DFT results

Si on C's site near the interface of SiO2 on 4H-SiC(1-100), 0.2 Å into the amorphous SiO2 from interface 2, at a site bonded to 1 O + 3 Si; HISS (remark: one site in one model; its depth differs with its charge; the same calculation in HSE06 missed its lab check); +2/+1 trap level above the valence band edge of 4H-SiC: 0.32 eV; +1/0 trap level above the valence band edge of 4H-SiC: 0.76 eV